Calculated properties

At the r2SCAN level, a neutral vacancy on the chromium sublattice (V_Cr) in FeCr₃Mo₂ (#166) (24-atom supercell, referenced to the pure elements) (remark: doubtful: it includes the strain energy of another functional's geometry) shows a formation energy of 0.59 eV.
According to PET-OMat-S (machine-learned potential), a neutral copper-on-aluminum antisite (Cu_Al) in Al₄InCuO₈ (#216) (56-atom supercell, referenced to the pure elements) has a formation energy of 5.15 eV.
According to PBEsol, a neutral Li interstitial in YUO4 (I41/amd) (24-atom cell, from the pure elements) has a formation energy of 0.38 eV.
According to r2SCAN, a neutral Ti-on-Ag antisite in Ti2AgAl3 (P3m1) (24-atom cell, from the pure elements) has a formation energy of -0.13 eV.
At the PET-OMat-S (machine-learned potential) level, a neutral vacancy on the scandium sublattice (V_Sc) (site 2 of 4) in Al₃Sc₄N₇ (#8) (42-atom supercell, referenced to the pure elements) shows a formation energy of 8.57 eV.
At the r2SCAN level, a neutral hafnium-on-aluminum antisite (Hf_Al) (site 3 of 4) in Al₉Hf₂Sc (#123) (24-atom supercell, referenced to the pure elements) shows a formation energy of 0.65 eV.
According to PBEsol, a neutral vacancy on the strontium sublattice (V_Sr) in ReCoSr₂O₆ (#87) (30-atom supercell, referenced to the pure elements) (remark: doubtful) has a formation energy of 4.85 eV.
According to r2SCAN+D3(BJ), a neutral Te-on-I antisite in HfTeHI (R3m) (28-atom cell, from the pure elements) has a formation energy of 1.29 eV.
At the r2SCAN level, a neutral aluminum-on-iridium antisite (Al_Ir) in Al₅Cu₃Ir₂ (#12) (30-atom supercell, referenced to the pure elements) shows a formation energy of 1.65 eV.
At the r2SCAN level, a neutral chromium-on-tungsten antisite (Cr_W) in Mn₄CrW (#216) (24-atom supercell, referenced to the pure elements) (remark: doubtful: the cells may differ in a second way, such as a distortion that only some of them made, so their differences needn't come from the stated change) shows a formation energy of 0.90 eV.
According to AM05, a neutral Nb-on-Fe antisite in Nb4FeP (P4/mcc) (24-atom cell, from the pure elements) (remark: doubtful: it includes the strain energy of another functional's geometry) has a formation energy of 2.42 eV.
At the LDA level, a neutral Ge-on-Ag antisite (site 1 of 2) in Ag2GaGeTe4 (I-4) (32-atom cell, from the pure elements) (remark: doubtful: it includes the strain energy of another functional's geometry) shows a formation energy of 1.01 eV.
At the r2SCAN+D3(BJ) level, a neutral O vacancy (site 2 of 5) in ZnO (P3m1) (30-atom cell, O-rich) shows a formation energy of 4.17 eV.
At the HSE06 level, neutral interstitial tin (Snᵢ) in Sn₃InIr₂Ca₂ (#8) (32-atom supercell, referenced to the pure elements) (remark: doubtful: it includes the strain energy of another functional's geometry) shows a formation energy of 2.65 eV.
At the r2SCAN+rVV10 level, a neutral O interstitial in Ca2MnSnSe4 (P2/m) (32-atom cell, from the pure elements) (remark: doubtful: it includes the strain energy of another functional's geometry) shows a formation energy of -1.17 eV.
At the optPBE-vdW level, a neutral iridium-on-chromium antisite (Ir_Cr) (site 2 of 2) in Ir₂Cr (#189) (Cr-rich environment, 27 atoms per supercell) (remark: doubtful: it includes the strain energy of another functional's geometry) shows a formation energy of 1.08 eV.
At the PBEsol level, a neutral vacancy on the germanium sublattice (V_Ge) (site 3 of 3) in ordered Ge₀.₇₅Si₀.₂₅ (#11) (Ge-rich environment, 32 atoms per supercell) shows a formation energy of 2.16 eV.
According to MS1, a neutral vacancy on the barium sublattice (V_Ba) in Ga₂Zn₂SrBa₂ (#166) (28-atom supercell, referenced to the pure elements) (remark: doubtful: it includes the strain energy of another functional's geometry) has a formation energy of 1.85 eV.
At the PBEsol level, a neutral Pt vacancy (site 3 of 3) in Sr2Pt4AlSi3 (P-4m2) (30-atom cell, from the pure elements) shows a formation energy of 2.74 eV.
According to MACE-MPA-0 (machine-learned potential), a neutral lithium interstitial (Liᵢ) in BiSrO₃ (#146) (30-atom supercell, referenced to the pure elements) has a formation energy of -1.79 eV.
According to HSE06, a neutral vacancy on the palladium sublattice (V_Pd) (11-fold site) in Pd₆SrSi₄ (#187) (33-atom supercell, referenced to the pure elements) (remark: doubtful: it includes the strain energy of another functional's geometry) has a formation energy of 2.38 eV.
At the PET-OMat-S (machine-learned potential) level, a neutral vacancy on the nickel sublattice (V_Ni) (next to 2 Fe, 6 Ni and 4 Pt) in Ni₃Pt₄Fe (#99) (32-atom supercell, referenced to the pure elements) shows a formation energy of 1.36 eV.
At the r2SCAN level, a neutral Ti vacancy in Ti2V2W3 (R-3m) (28-atom cell, from the pure elements) shows a formation energy of 3.00 eV.
At the PBEsol level, a neutral Ru-on-Pd antisite in ZrRuPdGa (I-4m2) (32-atom cell, from the pure elements) shows a formation energy of 0.39 eV.
According to HSE06, a neutral Si vacancy in BaCaGa2Si2 (P63/mmc) (36-atom cell, from the pure elements) (remark: doubtful: it includes the strain energy of another functional's geometry) has a formation energy of 1.70 eV.
According to PET-OMat-S+D3(BJ) (machine-learned potential), a neutral vacancy on the antimony sublattice (V_Sb) (site 1 of 3) in SbS (#164) (Sb-rich environment, 36 atoms per supercell) has a formation energy of 0.90 eV.
According to LDA, a neutral S-on-Ti antisite in TiCu3S4 (I-42m) (32-atom cell, from the pure elements) (remark: doubtful: it includes the strain energy of another functional's geometry) has a formation energy of 4.41 eV.
According to r2SCAN, a neutral C vacancy in Al2C (P63/mmc) (54-atom cell, C-rich) has a formation energy of 2.54 eV.
According to BLYP+D3, a neutral vacancy on the tin sublattice (V_Sn) in SnZn₂SiN₄ (#82) (40-atom supercell, referenced to the pure elements) (remark: doubtful: it includes the strain energy of another functional's geometry) has a formation energy of 7.18 eV.
At the r2SCAN+rVV10 level, a neutral vacancy on the barium sublattice (V_Ba) (7-fold site) in CdBa₂Sb₂ (#36) (30-atom supercell, referenced to the pure elements) shows a formation energy of 4.50 eV.
According to HSE06, a neutral arsenic-on-gallium antisite (As_Ga) (site 1 of 4) in Al₄Ga₄AsSb₇ (#1) (32-atom supercell, referenced to the pure elements) (remark: doubtful: it includes the strain energy of another functional's geometry) has a formation energy of 1.77 eV.
At the optB86b-vdW level, a neutral H interstitial in CsRbHgF6 (P3m1) (27-atom cell, from the pure elements) (remark: doubtful: it includes the strain energy of another functional's geometry) shows a formation energy of -2.86 eV.